Computed values

Compound; Space group; System; Theory; Computed Eg [eV]
SrPtAl; P-62m; constrained to the CaPtAl lattice; hybrid DFT (HSE06); 0.00
MgZnCd2Te4; Cm; -3% isotropic strain within the (010) plane; DD-r2SCANH; 2.23
YPd2AlGa2; P-3m1; -; WC; 0.00
V3CN2; Amm2; -; DFT (PBEsol); 0.00